At the PBEsol level, monoclinic RaIrPtSe2O4 (C2) shows a density of states within about 0.4 eV of the Fermi level of 0.715 states/eV per atom and an energy of mixing from RaIrPtO6 and RaIrPtSe6 in the P312 structure of 105.5 meV/atom.
At the DSH level, the point defect V_O× (4-fold site) in orthorhombic SrCO3 (Imm2) (30 atoms per supercell) shows a theoretical widest gap near the Fermi level of 6.767 eV and a theoretical gap between filled and empty levels of 6.767 eV.
According to HSE06, a (100)-oriented surface of tetragonal Y4ScSb5 (I4/m) (9.6 Å thick film) has an electron affinity of 4.12 eV.
According to r²SCAN, a (100)-oriented surface of orthorhombic MgZn2Se2Te (Imm2) (4.1 Å thick film) has an ionization energy of 6.14 eV.
At the HSE12s level, tetragonal MgPd2In (P4/mmm) shows a theoretical band gap of 0.00 eV.
According to r²SCAN, a (100)-oriented surface of monoclinic TiPt2Zn2 (C2/m) (9.2 Å thick film) has a density of states within about 0.2 eV of the Fermi level of 0.658 states/eV per atom.
According to HSE06, a (100)-oriented surface of orthorhombic ZrIrCu (Cmcm) (4.2 Å thick film) (remark: doubtful: it includes the strain energy of another functional's geometry) has a surface energy of 2.03 J/m².
According to r2SCAN+SOC, a neutral N interstitial in CaCo2SiGe (I4mm) (25-atom cell, from the pure elements) has a formation energy of -0.07 eV.
According to r²SCAN, the (111) surface of YbTl3 (Pm-3m) (5.4 Å film) (remark: doubtful: two programs disagree under PBEsol) has a density of states within about 0.2 eV of the Fermi level of 0.458 states/eV per atom.
At the LDA level, a (100)-oriented surface of orthorhombic ZnAlNO (Pca2_1) (11.0 Å thick film) (remark: doubtful: it includes the strain energy of another functional's geometry) shows a surface energy of 1.74 J/m².
At the PBEsol level, a (001)-oriented surface of monoclinic Ni3Ge4 (C2/m) (4.7 Å thick film) shows a density of states within about 0.2 eV of the Fermi level of 0.661 states/eV per atom.
At the r²SCAN level, the point defect Al_Fe (next to 3 Co, 10 Fe and 1 Ge) in rhombohedral Fe6CoGe (R-3m) (1/24 substitution) shows a lattice constant a of 4.056 Å, a lattice constant c of 20.02 Å, a mean distance from the doped site to its 14 nearest neighbours of 2.662 Å and a change in volume per atom of 0.401 %.